Mg14MnY in P-6m2, neutral manganese-on-magnesium antisite (Mn(Mg)) (next to 12 Mg), 32-site supercell; HSE06; average DOS within approximately ±0.4 eV of the Fermi level: 0.419 states/eV per atom; spin polarization ratio near the Fermi energy: -7.88 %; net spin magnetisation per cell: 14.02 μ_B; highest spin moment of any atom: 4.664 μ_B
NbCr2SeS5 in Cm; r2SCAN+rVV10; mean separation ⟨d⟩ between selenium and its 3 closest neighbors: 2.507 Å; mean separation ⟨d⟩ between sulfur and its 3 closest neighbors: 2.407 Å
monoclinic As2Se3 in P21/c, Sb substituting for Se (site 2 of 3), 1 in 24; LDA (remark: doubtful: it includes the strain energy of another functional's geometry); substitutional energy: 1.10 eV
MgAg2Ga5 in Pbam; PBEsol; lattice parameter a: 5.608 Å; b: 12.58 Å; c lattice constant: 3.939 Å
LiO3Ru (11-20) surface in R3c, 10.0 Å thick film; PBEsol; workfunction: 5.66 eV
CdK2Sn in Cmcm, neutral tin-on-cadmium antisite (Sn(Cd)), 32-site supercell; PBE0-1/3 (remark: doubtful: a hybrid seldom loses a moment, so this one has probably kept a false state from its start); calculated max. energy gap near EF: 1.171 eV; calculated HOMO-LUMO energy gap ΔEHL: 1.171 eV; net spin magnetisation per cell: 0.000 μ_B; highest spin moment of any atom: 0.000 μ_B
Heusler Co2FeGa; optB86b-vdW; average DOS within approximately ±0.4 eV of the Fermi level: 0.532 states/eV per atom; spin polarization ratio near the Fermi energy: -18.56 %; highest spin moment of any atom: 2.714 μ_B
IrO4Rb4 in C2/m; r2SCAN; highest spin moment of any atom: 1.360 μ_B